- ZrSn2S4Se2 (Cm), +2.4% uniaxial strain along [010], other dimensions held: TASK electron effective mass 0.81 m_e